We ran r2SCAN+rVV10 on the reaction Si-O + H2O → Si-OH + H-O of one molecule with one Si-O bond in amorphous Y2Si2O7 (at one 1.66 Å bond picked as typical, with the attacked Si bonded to 4 O, and the leaving O to 1 Si and 2 Y at angles of 99° and 126° to the bond) (remark: a learned potential made the glass; other bonds change too; rough, as the saddle's unstable mode wasn't resolved; a higher saddle may lie on the way) and found that its zero-point energy correction to the transition-state energy relative to the free gas and the empty glass is 0.11 eV.

We ran rev-vdW-DF2 on NH$_2$ adsorbed on (CH$_3$)$_3$CN-precovered Mo(110) with 2.9 (CH$_3$)$_3$CN per nm² (1.75 nm² surface supercell) and found that its adsorbate net charge from Bader charge analysis is -0.53 e, its work function shift upon adsorption is -0.09 eV and its highest harmonic wavenumber of the adsorbate is 3420 1/cm.